DFT results

Q: What does PBEsol+D3 give for La3Al3N2O6 (space group No. 8) (uniaxially strained by -3% along [010])?
A: The calculated smallest direct gap is 2.602 eV.

Task: estimate the rev-vdW-DF2 result for ScPtSb (space group F-43m) (on the lattice of ScNiSb).
Answer: incompressibility 213 GPa